First-principles data

[DFT (r2SCAN)] ScPdAg₂ [F-43m, #216]: permittivity at 633 nm (ε1) = -1.0, permittivity at 633 nm (ε2) = 2.6
[DFT (r2SCAN)] CaZnAl₃ [I4mm, #107]: formation energy = -0.3 eV per atom
[r2SCAN+rVV10] Cs₂CaYbP₂ [P-4m2, #115]: volume = 34 Å³ per atom
[DFT (r2SCAN)] Ca2CuTeO6 [P21/c]: hole mass (along b) = 1.7 m_e, hole mass (along a) = 2.5 m_e
[DFT (r2SCAN)] ZrTi₂Sn [Cmcm, #63]: elastic constant (C44) = 65.9 GPa, elastic constant (C55) = 111 GPa, elastic constant (C66) = 66.7 GPa
[r2SCAN+U] Ni2CoO2(BO3) [Pbam]: other spins edge below the valence band top = 0.43 eV, other spins edge above the conduction band bottom = 0.15 eV
[DFT (r2SCAN)] Ti₃TaNi₁₂ [P4/mmm, #123]: electrons per atom (filled shells, Ti 3d) = 2.9, band centre from the Fermi level (filled shells, Ti 3d) = -3.47 eV, electrons per atom (filled shells, Ta 5d) = 4.1, band centre from the Fermi level (filled shells, Ta 5d) = -4.28 eV, electrons per atom (filled shells, Ni 3d) = 8.8, band centre from the Fermi level (filled shells, Ni 3d) = -2.93 eV
[DFT (r2SCAN)] Mg2HfPd3 [Cmmm]: absorption of a small sphere in water (400 to 700 nm) = 26 μm²/μm³, absorption of a small sphere in water (700 to 1350 nm) = 5.3 μm²/μm³
[r2SCAN+U] MgZnV₄O₁₀ [Amm2, #38]: nearest neighbours (V–O) = 1.62 Å, nearest neighbours (Zn–O) = 2.01 Å, nearest neighbours (Mg–O) = 2.03 Å
[DFT (r2SCAN)] Th2SbN2 [I4/mmm]: absorption of a small sphere in water (400 to 700 nm) = 4.3 μm²/μm³, absorption of a small sphere in water (700 to 1350 nm) = 18 μm²/μm³
[r2SCAN+U] BaCuZn₂F₈ [P-1, #2]: electrons per atom (filled shells, Ba 5p) = 6.0, band centre from the valence band top (filled shells, Ba 5p) = -9.76 eV, electrons per atom (filled shells, Cu 3d) = 9.1, band centre from the valence band top (filled shells, Cu 3d) = -2.81 eV, electrons per atom (filled shells, Zn 3d) = 9.9, band centre from the valence band top (filled shells, Zn 3d) = -3.45 eV
[r2SCAN+rVV10] VMoSe4 [P-6m2]: hole mass (in the ab plane) = 1.1 m_e, hole mass (along c) = 1.9 m_e
[DFT (r2SCAN)] CuVTe₂ [P2₁/m, #11]: states at the Fermi level per eV per atom of its element (Cu 3d) = 0.023, states at the Fermi level per eV per atom of its element (V 3d) = 0.36, states at the Fermi level per eV per atom of its element (Te 5s) = 0.006, states at the Fermi level per eV per atom of its element (Te 5p) = 0.064
[r2SCAN+U+rVV10] PbMn₃I₈ [R-3m, #166]: formation energy = -0.8 eV per atom
[DFT (r2SCAN)] Ti₂Pt₈Si [Immm, #71]: resistivity times mean free path along worst axis = 73.6 ×10⁻¹⁶ Ω m²
[r2SCAN+rVV10] C10H17Cl5ORuS2 [P-1]: mean Bader basin volume (Ru) = 13.5 Å³, mean Bader basin volume (H) = 6.2 Å³, mean Bader basin volume (C) = 8.8 Å³, mean Bader basin volume (O) = 19.2 Å³, mean Bader basin volume (S) = 17.6 Å³, mean Bader basin volume (Cl) = 30.1 Å³
[DFT (r2SCAN)] Ba₃Zn₂Si₄ [C2/m, #12]: nearest neighbours (Si–Si) = 2.43 Å, nearest neighbours (Zn–Si) = 2.43 Å, nearest neighbours (Ba–Zn) = 3.44 Å, nearest neighbours (Ba–Si) = 3.49 Å
[DFT (r2SCAN)] SrAgCrSe₃ [P2₁/m, #11]: elastic constant (C46) = -2.9 GPa
[DFT (r2SCAN)] Sc4AgS2 [Cmcm]: mean Bader charge (Sc) = 1.41 e, mean Bader charge (Ag) = -2.20 e, mean Bader charge (S) = -1.72 e
[DFT (r2SCAN)] MgNi₁₅Ge₄ [P4/mmm, #123]: states at the Fermi level per eV per atom of its element (Ni 3d) = 0.66, states at the Fermi level per eV per atom of its element (Ge 4s) = 0.018, states at the Fermi level per eV per atom of its element (Ge 4p) = 0.11
[hybrid DFT (HSE06)] NaCaCl₃ [R-3, #148]: calculated least direct gap = 6.98 eV, calculated band gap with spin-orbit coupling = 6.96 eV
[r2SCAN+rVV10] BaLaCuTeSe₂ [Pnma, #62]: field gradient Vzz (Ba) = -3.10 ×10²¹ V/m², field gradient's asymmetry (Ba) = 0.95, quadrupole coupling size (Ba) = 17.7 MHz, highest NQR line (Ba) = 10.1 MHz, field gradient Vzz (La) = 4.07 ×10²¹ V/m², field gradient's asymmetry (La) = 0.91
[DFT (r2SCAN)] Fe2Co [P-3m1]: mean interband ε2 from 800 to 2500 nm = 28
[DFT (r2SCAN)] CaMgGa [Pnma, #62]: nearest neighbours (Mg–Ga) = 2.80 Å, nearest neighbours (Ca–Ga) = 3.23 Å
[r2SCAN+rVV10] BaEuZnS₃ [Cmcm, #63]: states at the Fermi level per eV per atom of its element (Ba 5d) = 0.034, states at the Fermi level per eV per atom of its element (Eu 5d) = 0.025, states at the Fermi level per eV per atom of its element (Eu 4f) = 1.10, states at the Fermi level per eV per atom of its element (Zn 3d) = 0.001, states at the Fermi level per eV per atom of its element (S 3p) = 0.010
[DFT (r2SCAN)] MgHfZrIn [P4/nmm, #129]: permittivity at 633 nm (ε1) = -3.0, permittivity at 633 nm (ε2) = 27
[r2SCAN+U+rVV10] C5H6MnN2O6 [P21/c]: nearest neighbours (Mn–O) = 2.13 Å
[r2SCAN+rVV10] C₂₈H₂₈N₂Ni₂O₁₄ [P-1, #2]: formation energy = -0.4 eV per atom
[DFT (r2SCAN)] V₃MoFe₂ [P4/mmm, #123]: mean Bader basin volume (V) = 10.8 Å³, mean Bader basin volume (Mo) = 17.3 Å³, mean Bader basin volume (Fe) = 15.0 Å³
[r2SCAN+U+rVV10] Cs₂RbMnCl₆ [I4/mmm, #139]: hole mass (in the ab plane) = 9.7 m_e, hole mass (along c) = 0.67 m_e
[hybrid DFT (HSE06)] C₁₁H₁₂ClN [P2₁, #4]: calculated least direct gap = 3.82 eV, calculated band gap with spin-orbit coupling = 3.80 eV
[DFT (r2SCAN)] CaCeY₂N₄ [P2/m, #10]: formation energy = -1.7 eV per atom